DFT results

compound  space group  case  theory  remark  κ_ph (T = 300 K, n_def = 1 × 10¹⁷ cm⁻³) [W/m·K]  phononic thermal conductivity at 300 K with 1 × 10¹⁸ defects per cubic centimeter [W/m·K]  phonon thermal conductivity at 300 K and a defect density of 1 × 10¹⁹ cm⁻³ [W/m·K]  κ_L at 300 K with 1 × 10²⁰ defects/cm³ [W/m·K]  κ_ph (T = 300 K, n_def = 1 × 10²¹ cm⁻³) [W/m·K]
3C-SiC  F-43m  Co on Si's site, charge +1, no free-carrier scattering  HSE06 (partly with r²SCAN force constants) + T-matrix and Boltzmann transport  the same calculation in r2SCAN missed its lab check on dopants that give free carriers; the defect's scattering is probably a little low; may not be converged in the phonon mesh; from a small supercell, whose images affect the defect strongly  540  530  462  286  133